Calculated properties

- RbK2BiI6 in R3, Pb substituting for Bi, 1 in 4: DFT-r2SCAN total spin magnetic moment of the cell 1 μB, maximum spin magnetic moment on a single atom 0.116 μB
- Y-Ru-Ir compound Y₅RuIr₄ in P4/mmm, tetragonal, (1 1 0) facet, 7.2 Å film: DFT-PBEsol E_surf 1.64 J/m^2
- CaZrSi₂O₇ in C2, monoclinic, substitutional boron impurity at the silicon site, 1 in 6: mTASK total spin magnetic moment of the cell 1 μB, maximum spin magnetic moment on a single atom 0.719 μB
- Ca2Pd6As3 in P31m, Sc substituting for Ca, 1 in 6: DFT-r2SCAN a-axis lattice constant 7.326 Å, cell length c 4.335 Å, average nearest-neighbor distance at the 15-coordinate dopant site 3.188 Å, per-atom volume change ΔV/V_0 -1.036 %
- Sc-Pd-Zn-Al compound Sc₄PdZnAl₂ in R-3m, rhombohedral, neutral zinc-on-scandium antisite (next to 4 Al, 1 Pd and 3 Zn), 32-atom cell: DFT-r2SCAN mean outward displacement of first-shell atoms from the defect site -0.090 Å, maximum atomic displacement in the host lattice 0.368 Å
- Ba-Cu-Zn compound Ba₂Cu₄Zn₅ in C2/m, monoclinic, (0 0 1) facet, 18.7 Å film: DFT-r2SCAN electron work function 3.09 eV
- Sr₆GeN₂ in C2/m, monoclinic: r2SCAN+D3(BJ) cell volume per atom 31.1 Å3/atom
- LaH₂I in P-3m1, trigonal, isolated sheet, 1 layer: r2SCAN+D3(BJ) ionisation energy 6.34 eV
- ordered Sr₀.₅Ca₀.₅AgAs (11-20) in P-3m1, trigonal, 4.5 Å film: HISS EA 2.95 eV
- tungsten aluminum oxide WAlO₄ in C2/m, monoclinic, (1 1 0) facet, 14.5 Å film: DFT-r2SCAN E_surf 1.63 J/m^2
- Ta-Sn compound Ta₂Sn in I4/mmm, tetragonal: TM N(E) within ~0.2 eV of E_F 0.444 states/eV per atom, mean Fermi speed 4.997 10⁵ m/s
- Fe-Pt-Ni compound Fe₃PtNi₂ in P4/mmm, tetragonal: DFT-PBEsol net magnetization 1.61 μB per atom
- Rh-In compound Rh₃In in I4/mmm, tetragonal, (1 0 0) facet, 3.9 Å film: rev-vdW-DF2 electron work function 4.90 eV
- AsTe₂ in P-3m1, trigonal: DFT-PBEsol N(E) within ~0.2 eV of E_F 0.671 states/eV per atom
- MgH₄O₂At₂ in C2/m, monoclinic, substitutional nitrogen impurity at the oxygen site, 1 in 8: DFT-r2SCAN total spin magnetic moment of the cell 0.998 μB, maximum spin magnetic moment on a single atom 0.586 μB
- Hg₃Zn₃S₄Se₂ in Pmm2, orthorhombic, substitutional antimony impurity at the sulfur site (site 1 of 4), 1 in 8: DFT-HSE06 theoretical width of the largest electronic gap close to E_F 0.469 eV, theoretical energy gap between occupied and unoccupied states 0.000 eV, maximum spin magnetic moment on a single atom 0.259 μB
- KLi₂SbSe₄ (1 0 0) in I-42m, tetragonal, 3.5 Å film: DFT-r2SCAN E_surf 0.28 J/m^2
- lanthanum nickel zinc oxide La₂NiZnO₆ in R-3, rhombohedral, (11-20) facet, 8.2 Å film: DFT-PBEsol ionisation energy 6.05 eV
- magnesium indium nitride Mg₆In₂N in P4/mmm, tetragonal, substitutional aluminum impurity at the indium site, 1 in 8: PET-OMAD-S (machine-learned potential) substitutional energy 0.46 eV
- Y₂AuP₂O (1 1 0) in C2/m, monoclinic, 3.8 Å film: DFT-HSE06 EA 4.22 eV
- zirconium ruthenium platinum silicide Zr₂RuPt₃Si₄ in P-4m2, tetragonal: AM05 N(E) within ~0.4 eV of E_F 0.341 states/eV per atom
- Rb₂PdBr₄Cl₂ (1 0 1) in I4/mmm, tetragonal, 11.8 Å film: DFT-r2SCAN ionisation energy 6.39 eV
- Ti-Rh-Fe-Co compound Ti₃Rh₆FeCo₂ in C2/m, monoclinic: DFT-PBEsol (remark: not the ground state) mass density 9.964 g cm⁻³, average distance from each atom to its closest neighbor 2.589 Å, a-axis lattice constant 8.994 Å, b 5.361 Å, cell length c 6.470 Å, conventional-cell β 92.87 °
- Ta₂InSe₂S₂ in Imm2, orthorhombic: DFT-PBEsol bulk modulus 50 GPa